Compound, Space group, Method, Remark, Mean distance from F to its nearest neighbour [Å]
BaSiCl5F, I4mm, r2SCAN, doubtful: two programs disagree under PBEsol, 1.678